Calculated properties

Within DFT (PBEsol), VTa2Si2 in P4/mbm is found to have a minimum optical phonon frequency ω_min at the Γ point (imaginary modes negative) of 81.03 cm-1, a ρab (phonon-limited, 300 K) of 43.17 μΩ cm, a phonon-limited resistivity along the c axis at 300 K of 89.18 μΩ cm, a λe-ph of 0.538 and a mean free path of electrons at 300 K of 3.036 nm.
Within MACE-MPA-0 (machine-learned potential), Ce2O2S in P-3m1 (on the lattice of Sm2O2S) is found to have a minimum optical phonon frequency ω_min at the Γ point (imaginary modes negative) of 103.2 cm-1.
InNi3C in Pm-3m was studied in DFT (PBEsol), where its minimum optical phonon frequency ω_min at the Γ point (imaginary modes negative) equals 138.6 cm-1.
KHI2 in I4/mcm (under biaxial strain of +3% in the (001) plane, other dimensions fixed) was studied in r2SCAN meta-GGA, where its minimum optical phonon frequency ω_min at the Γ point (imaginary modes negative) equals 25.47 cm-1, its ⟨ε∞⟩ equals 3.184, its directionally averaged long-wavelength refractive index equals 1.784 and its birefringence Δn (ne − no) equals -0.247.
TaIrNiZn in I-4m2 was studied in SevenNet-l3i5 (machine-learned potential), where its minimum optical phonon frequency ω_min at the Γ point (imaginary modes negative) equals 95.14 cm-1.
Within DFT (PBEsol), Ti2TaSiC4 in P3m1 is found to have a minimum optical phonon frequency ω_min at the Γ point (imaginary modes negative) of 74.86 cm-1.
Within r2SCAN+D3(BJ), HfMo3S7Te in P3m1 is found to have a minimum optical phonon frequency ω_min at the Γ point (imaginary modes negative) of 17.41 cm-1.
ZnCdCs2F6 in Fm-3m was studied in HSE06 hybrid DFT, where its minimum optical phonon frequency ω_min at the Γ point (imaginary modes negative) equals 81.14 cm-1.
Within DFT (PBEsol), MoCaO4 in P2/c (remark: doubtful: it relaxed to a cell whose proportions differ from the given one's by over 8%) is found to have a minimum optical phonon frequency ω_min at the Γ point (imaginary modes negative) of 64.35 cm-1, a ⟨ε∞⟩ of 4.263 and a directionally averaged long-wavelength refractive index of 2.065. When MoCaO4 (I41/a) is measured, the refractive index is 1.97.
Within r2SCAN meta-GGA, Sc3Se2S2 in C2/m (under biaxial strain of +3% in the (001) plane) is found to have a minimum optical phonon frequency ω_min at the Γ point (imaginary modes negative) of 100.6 cm-1.
Within SevenNet-0 (machine-learned potential), SnSi5C4Ge2 in P3m1 is found to have a minimum optical phonon frequency ω_min at the Γ point (imaginary modes negative) of 44.66 cm-1.
Within HSE03, CuKS in Cmcm is found to have a minimum optical phonon frequency ω_min at the Γ point (imaginary modes negative) of 71.93 cm-1.